DFT results

[r²SCAN+U] Tl2CdCoF6 (space group R-3m): closest Co–F contact distance = 2.04 Å, closest Cd–F contact distance = 2.22 Å, closest Tl–F contact distance = 2.97 Å
[r²SCAN] Ba₂Sn₈Bi (space group P-1, no. 2): distance between nearest tin atoms = 3.00 Å, closest Sn–Bi contact distance = 3.24 Å, closest Ba–Sn contact distance = 3.58 Å
[r²SCAN+rVV10] LaInGeSe₄ (space group P2₁, no. 4): closest Ge–Se contact distance = 2.35 Å, closest La–Se contact distance = 3.03 Å, closest In–Se contact distance = 3.09 Å
[r²SCAN] Ti₂NbMo₃ (space group Imma, no. 74): closest Nb–Mo contact distance = 2.72 Å, closest Ti–Mo contact distance = 2.73 Å
[r²SCAN] Ti6GaC4 (space group Cmcm): closest Ti–C contact distance = 2.06 Å, closest Ti–Ga contact distance = 2.58 Å
[r²SCAN] dipotassium oxalate (space group Pbam, no. 55): closest C–O contact distance = 1.25 Å, closest K–O contact distance = 2.79 Å
[r²SCAN+rVV10] PtH₂Br₄ (space group P-1, no. 2): closest H–Br contact distance = 1.67 Å, closest Pt–Br contact distance = 2.44 Å
[r²SCAN] BaRh2Ge4S6 (space group Pbca): closest Ge–S contact distance = 2.22 Å, closest Rh–Ge contact distance = 2.39 Å, closest Ba–S contact distance = 3.31 Å
[r²SCAN] MnCo₇ (space group Fm-3m, no. 225): distance between nearest cobalt atoms = 2.51 Å, closest Mn–Co contact distance = 2.51 Å
[r²SCAN+U] LiCoP₂O₇ (space group P1, no. 1): closest P–O contact distance = 1.50 Å, closest Co–O contact distance = 1.96 Å, closest Li–O contact distance = 2.04 Å
[r²SCAN] Mn₂AlSi (space group Pmmm, no. 47): distance between nearest manganese atoms = 2.60 Å, closest Mn–Si contact distance = 2.60 Å, closest Mn–Al contact distance = 2.64 Å
[r²SCAN+U] RaSr3Mn4O12 (space group P-6m2): closest Mn–O contact distance = 1.89 Å, closest Sr–O contact distance = 2.73 Å, closest Ra–O contact distance = 2.77 Å
[r²SCAN] YGaNpO₆ (space group P-31c, no. 163): closest Ga–O contact distance = 2.00 Å, closest Np–O contact distance = 2.07 Å, closest Y–O contact distance = 2.29 Å
[r²SCAN] TiSb (space group P63/mmc): closest Ti–Sb contact distance = 2.76 Å
[r²SCAN+rVV10] (NH₄)₂Zn(H₂P₂O₇)₂·2H₂O (space group P-1, no. 2): closest H–O contact distance = 0.98 Å, closest N–H contact distance = 1.03 Å, closest P–O contact distance = 1.50 Å, closest Zn–O contact distance = 2.06 Å
[r²SCAN] Na2ErYS4 (space group P2/m): closest Er–S contact distance = 2.72 Å, closest Y–S contact distance = 2.74 Å, closest Na–S contact distance = 2.90 Å
[r²SCAN] Mn3Co8Si5 (space group Pm-3m): closest Co–Si contact distance = 2.36 Å, closest Mn–Co contact distance = 2.43 Å
[r²SCAN+rVV10] CaSn₂GeTe₄ (space group P2/m, no. 10): closest Ge–Te contact distance = 3.06 Å, closest Ca–Te contact distance = 3.12 Å, closest Sn–Te contact distance = 3.14 Å
[r²SCAN] SrCa(SO₄)₂ (space group P-3m1, no. 164): closest S–O contact distance = 1.47 Å, closest Ca–O contact distance = 2.31 Å, closest Sr–O contact distance = 2.65 Å
[r²SCAN] Hf₂CoNi (space group P4/mmm, no. 123): closest Hf–Co contact distance = 2.74 Å, closest Hf–Ni contact distance = 2.74 Å
[r²SCAN+rVV10] Na3Ag3Sb2 (space group R-3m): closest Ag–Sb contact distance = 2.73 Å, closest Na–Sb contact distance = 3.21 Å
[r²SCAN+U] CdV₂O₄ (space group I4₁/a, no. 88): closest V–O contact distance = 2.01 Å, closest Cd–O contact distance = 2.15 Å
[r²SCAN] Ti4MoPd3 (space group P4/mmm): closest Ti–Mo contact distance = 2.67 Å, closest Ti–Pd contact distance = 2.75 Å
[r²SCAN+rVV10] C7H6Br2N4Zn (space group P21/c): closest C–H contact distance = 1.08 Å, closest C–N contact distance = 1.30 Å, distance between nearest carbon atoms = 1.38 Å, closest Zn–N contact distance = 2.00 Å, closest Zn–Br contact distance = 2.34 Å